Computed values

When Hf2Zr7 (P-62m) is calculated with PET-OMat-S (machine-learned potential), the single-crystal elastic constant C44 is 19.91 GPa, the polycrystalline Poisson's ratio ν (Hill average) is 0.347, the polycrystalline longitudinal sound velocity is 4.079 km/s, the polycrystalline transverse sound velocity is 1.974 km/s and the Debye temperature (elastic) is 231.8 K. We ran HSE06 on the (110) surface plane of MgNi2Al (Fm-3m) (8.3 Å film) (remark: doubtful: it includes the strain energy of another functional's geometry) and found that its surface energy per unit area is 1.4 J/m2. When a substitutional Sn impurity at the Ga site (SnGa) in InGa2 (Fd-3m) (1 in 16) is calculated with HSE06 (remark: doubtful), the N(E) within ~0.4 eV of E_F is 0.402 states/eV per atom. We ran PBEsol on a substitutional Se impurity at the S site (SeS) (site 3 of 3) in CsAgTeS3 (P21/c) (1 in 12) and found that its calculated largest energy gap near the Fermi level is 1.473 eV and its calculated HOMO-LUMO energy gap ΔE_HL is 1.473 eV. Experimentally, undoped CsAgTeS3 (β-KAgTeS3 type) has a band gap of 2.4 eV. When Mg2Pd3AuZn10 (Cm) is calculated with PBEsol, the calculated E_gap is 0.0 eV. When a substitutional Bi impurity at the Sn site (BiSn) in Sn2OFBr (C2/m) (1 in 12) is calculated with HSE06, the calculated largest energy gap near the Fermi level is 1.962 eV and the calculated HOMO-LUMO energy gap ΔE_HL is 0.000 eV. We ran PBEsol on the (110) surface of CaMgAu2 (P4/mmm) (7.2 Å film) (remark: doubtful) and found that its N(E) within ~0.2 eV of E_F is 0.596 states/eV per atom. When Al3InSbTe3 (Immm) is calculated with PET-MAD-S 1.6 (machine-learned potential), the Hill shear modulus is 37.71 GPa, the VRH-averaged elastic modulus E is 93.34 GPa, the maximum zone-centre phonon frequency ω_max of the modelled cell is 234.8 cm-1, the mixing energy relative to In4SbTe3 and Al4SbTe3 in the I4/mmm structure is 22.55 meV per atom, the polycrystalline Poisson's ratio ν (Hill average) is 0.237 and the polycrystalline longitudinal sound velocity is 4.378 km/s. When a neutral missing Hf atom (VHf) (next to 3 C and 1 N) in Hf2CN (R3m) (28-atom cell) is calculated with OFR2, the N(E) within ~0.4 eV of E_F is 0.234 states/eV per atom. We ran r2SCAN on a neutral missing Zn atom (VZn) (site 4 of 5) in Y2AuZn7 (P-4m2) (30-atom cell) and found that its average outward movement of the atoms coordinating the defect site is -0.147 Å and its largest host-atom relaxation distance is 0.159 Å. We ran r²SCAN-L on Hg substituting for Ga in Y2Zn4GaAl3 (P-4m2) (1 in 4) (remark: doubtful: it includes the strain energy of another functional's geometry) and found that its substitution energy is 0.7 eV. When Fr2Se (Fm-3m) is calculated with PBEsol, the average volume per atom is 50 Å^3/atom.